Computed values

With DFT (PBEsol), we obtain for neutral Ni on the U site in NiUO4 (space group Imma, no. 74) (24-atom supercell) (remark: doubtful: the moment doesn't fit the electron count, so bands are partly filled on this k-mesh) a total spin magnetic moment of the cell of 3.336 μB and a largest local magnetic moment (spin contribution) of 1.088 μB.